DFT results

Calculations on Zr3Rh2PdZn3 (P-62m, #189) with DFT (r2SCAN) yield a Zn quadrupolar coupling magnitude of 4.70 MHz and a highest-frequency Zn NQR line of 1.26 MHz.

With DFT (r2SCAN), we obtain for Ti2TaSn (Cmcm, #63) a Ta quadrupolar coupling magnitude of 995 MHz, a highest-frequency Ta NQR line of 213 MHz, a principal component of the electric field gradient at the tin site of -1.54 ×10²¹ V/m² and an asymmetry parameter η of the Sn EFG tensor of 0.72.

With r²SCAN+rVV10, we obtain for Cs2LiScI6 (P-3m1) a Li quadrupolar coupling magnitude of 0.015 MHz, a highest-frequency Li NQR line of 0.007 MHz, a principal component of the electric field gradient at the scandium site of -0.171 ×10²¹ V/m², an asymmetry parameter η of the Sc EFG tensor of 0.00, a Sc quadrupolar coupling magnitude of 0.911 MHz and a highest-frequency Sc NQR line of 0.195 MHz.

With DFT (r2SCAN), we obtain for MgZrAg2 (P4/mmm, #123) a Zr quadrupolar coupling magnitude of 7.98 MHz, a highest-frequency Zr NQR line of 2.39 MHz, a principal component of the electric field gradient at the silver site of -2.06 ×10²¹ V/m² and an asymmetry parameter η of the Ag EFG tensor of 0.01.

With DFT (r2SCAN), we obtain for Li2CaTiO4 (I-42m) a Ca quadrupolar coupling magnitude of 1.66 MHz, a highest-frequency Ca NQR line of 0.356 MHz, a principal component of the electric field gradient at the titanium site of 2.00 ×10²¹ V/m², an asymmetry parameter η of the Ti EFG tensor of 0.00, a Ti quadrupolar coupling magnitude of 11.9 MHz and a highest-frequency Ti NQR line of 2.55 MHz.

With DFT (r2SCAN), we obtain for Ti2MoSi2 (P4/mbm) a Mo quadrupolar coupling magnitude of 1.58 MHz, a highest-frequency Mo NQR line of 0.475 MHz, a principal component of the electric field gradient at the silicon site of -1.90 ×10²¹ V/m² and an asymmetry parameter η of the Si EFG tensor of 0.63.

With r²SCAN+rVV10, we obtain for BaSr2Zn2Si2 (R-3m, #166) a Sr quadrupolar coupling magnitude of 9.60 MHz, a highest-frequency Sr NQR line of 1.60 MHz, a principal component of the electric field gradient at the zinc site of 9.78 ×10²¹ V/m², an asymmetry parameter η of the Zn EFG tensor of 0.00, a Zn quadrupolar coupling magnitude of 28.9 MHz and a highest-frequency Zn NQR line of 8.66 MHz.

With DFT (r2SCAN), we obtain for Sr2MgPd4Zn3 (P-4m2, #115) a Mg quadrupolar coupling magnitude of 2.44 MHz and a highest-frequency Mg NQR line of 0.731 MHz.

With DFT (r2SCAN), we obtain for BaHfWN4 (P21/m) a Hf quadrupolar coupling magnitude of 1777 MHz, a highest-frequency Hf NQR line of 381 MHz, a principal component of the electric field gradient at the tungsten site of -33.6 ×10²¹ V/m² and an asymmetry parameter η of the W EFG tensor of 0.26.

Calculations on lanthanum orthoantimonate (I41/a, #88) with DFT (r2SCAN) yield a Sb quadrupolar coupling magnitude of 92.3 MHz, a highest-frequency Sb NQR line of 27.7 MHz, a principal component of the electric field gradient at the oxygen site of 11.8 ×10²¹ V/m², an asymmetry parameter η of the O EFG tensor of 0.05, an O quadrupolar coupling magnitude of 7.31 MHz and a highest-frequency O NQR line of 2.19 MHz.

Calculations on Pt8Cu2In (C2/m) with DFT (r2SCAN) yield an In quadrupolar coupling magnitude of 60.9 MHz and a highest-frequency In NQR line of 10.1 MHz.

Calculations on K3Cu2Br2Cl5 (I4/mmm, #139) with r²SCAN+U+rVV10 yield a Br quadrupolar coupling magnitude of 201 MHz and a highest-frequency Br NQR line of 100 MHz.

Calculations on C18H15IO (P21, #4) with r²SCAN+rVV10 yield an I quadrupolar coupling magnitude of 1777 MHz and a highest-frequency I NQR line of 533 MHz.

Calculations on BaCu2GeS4 (P3121) with DFT (r2SCAN) yield a Cu quadrupolar coupling magnitude of 10.3 MHz, a highest-frequency Cu NQR line of 5.30 MHz, a principal component of the electric field gradient at the germanium site of 1.90 ×10²¹ V/m², an asymmetry parameter η of the Ge EFG tensor of 0.56, a Ge quadrupolar coupling magnitude of 9.00 MHz and a highest-frequency Ge NQR line of 1.46 MHz.

With DFT (r2SCAN), we obtain for Ni5Cu2Sb (I4/mmm, #139) a Sb quadrupolar coupling magnitude of 19.0 MHz and a highest-frequency Sb NQR line of 5.71 MHz.

Calculations on zirconium molybdate (P-3m1, #164) with r²SCAN+rVV10 yield a Mo quadrupolar coupling magnitude of 1.19 MHz and a highest-frequency Mo NQR line of 0.357 MHz.